[DFT-r2SCAN] ScFe2SiC in Cmcm: elastic Debye temperature = 599.7 K
[PET-OMat-S (machine-learned potential)] Hf2TiVMo8 in P-4m2: elastic Debye temperature = 313.4 K
[DFT (LDA)] Sc₂GaF₉ in P3̄m1, #164: elastic Debye temperature = 514.4 K
[DFT-PBEsol] Sc₆N₅ in C2/m, #12: elastic Debye temperature = 812.2 K
[DFT-HSE06] CoPd2PtSe6 in R-3: elastic Debye temperature = 215.0 K
[DFT-PBEsol] Mg₆Sn₂O in P3̄m1, #164: elastic Debye temperature = 323.2 K
[DFT-PBEsol] Pt2CuAl in I4/mmm: elastic Debye temperature = 330.7 K
[DFT-PBEsol] La₂Ni₂Ga in Cmmm, #65: elastic Debye temperature = 221.9 K
[DFT-PBEsol] Y₅CS₅ in C2/m, #12: elastic Debye temperature = 426.3 K
[DFT-HSE06] Ga2BN2As in Imm2: elastic Debye temperature = 623.3 K
[MACE-MPA-0 (machine-learned potential)] Ti₃Co₂Si₃ in Cmcm, #63: elastic Debye temperature = 564.8 K
[DFT-PBEsol] MoCo2 in Cmcm: elastic Debye temperature = 530.7 K
[MACE-MPA-0 (machine-learned potential)] Ge₈Sn₄SeSTe₁₀ in Cm, #8: elastic Debye temperature = 159.5 K
[DFT-r2SCAN] TaNi₂Zn in P4/mmm, #123: elastic Debye temperature = 365.0 K
[DFT-PBEsol] ZrCoSi in P21/m: elastic Debye temperature = 485.4 K
[DFT-r2SCAN] Ta₂NbSi₂ in P4/mbm, #127: elastic Debye temperature = 445.2 K
[DFT-PBEsol] Sc₃CP in Cmcm, #63: elastic Debye temperature = 576.9 K
[DFT-r2SCAN] Zr₂SiGeO₈ in I4̄m2, #119: elastic Debye temperature = 655.2 K
[PET-MAD-S 1.6+D3(BJ) (machine-learned potential)] Ca6SeTe5 in C2/m: elastic Debye temperature = 270.6 K
[DFT-r2SCAN] Ba6Au3SbAs2 in Immm: elastic Debye temperature = 178.2 K
[DFT-PBEsol] Co₅Si₃ in Cmmm, #65: elastic Debye temperature = 654.8 K
[optB88-vdW] Ba₄Rh₂AgAuN₂ in I4/mmm, #139: elastic Debye temperature = 232.3 K
[LC-ωPBE] GaAl₃P₂As₂ in Amm2, #38: elastic Debye temperature = 468.2 K
[PET-MAD-S 1.6+D3(BJ) (machine-learned potential)] CuAgGa2Se4 in I-4: elastic Debye temperature = 226.7 K